Calculated properties

Calculations on the Sn_Zn–S_O center in wurtzite zinc(II) oxide (net charge +2 e) with r2SCAN meta-GGA (remark: such values missed their lab check, which had only other elements) yield an initial-state Zn 2p binding-energy shift from the perfect crystal (mean over 3 atoms 2.9 Å from the defect's centre) of 1.21 eV, an initial-state Zn 2p binding-energy shift from the perfect crystal (mean over 3 atoms 4.0 Å from the defect's centre) of 1.09 eV, an initial-state Zn 2p binding-energy shift from the perfect crystal (one atom 4.5 Å from the defect's centre) of 0.57 eV and an initial-state Zn 2p binding-energy shift from the perfect crystal (one atom 6.2 Å from the defect's centre) of 1.49 eV.